According to r2SCAN+rVV10, C10H21Cl2N3OPt (space group P-1) has a cohesive energy including spin-orbit coupling of 4.26 eV/atom.